First-principles data

Calculations on NaInSe2 (#166) (temperature: 600, carriers: electrons, doping: 19) with r²SCAN yield a polar optical phonon (POP) fraction of intrinsic electron scattering at 600 K of 96 %, an electron deformation potential of 1.3 eV and an ε∞ used in AMSET of 6.5.